First-principles data

formula & space group & expt. & functional & result \\
\hline
CsEuTa2O7 & No. 123 & - & r²SCAN & largest atomic moment 6.24 μB; magnetisation 0.41 T; size of the spin polarisation at Fermi level 100 % \\
HfPdSi & No. 62 & - & r²SCAN & bulk modulus 181 GPa \\
Li4HfAs2 & No. 166 & - & the learned potential PET-MAD, at its own relaxed structure and not DFT's & volume in a learned potential, at its own relaxed structure 15.32 Å³ per atom; formation energy in a learned potential, at its own relaxed structures -0.669 eV per atom; energy above rivals in a learned potential, at its own relaxed structures 201 meV per atom \\
Hg6S3F2 & No. 42 & - & HSE06 & calculated least direct gap 2.17 eV \\
ν-DyBO3 & P-1 & - & PBE & volume 11.5 Å³/atom \\
BiBO3 & Pna21 & - & r²SCAN & density 6.09 g/cm³; energy above competing phases 105 meV/atom; cohesive energy 5.28 eV/atom \\
Cs2NaYbBr6 double perovskite & - & - & r²SCAN & volume 35.9 Å³/atom \\
K2MnO3 & No. 74 & K2MnO3 (phase not stated): density = 3.071 g/cm³ (298 K) & r2SCAN+U & density 3.17 g/cm³ \\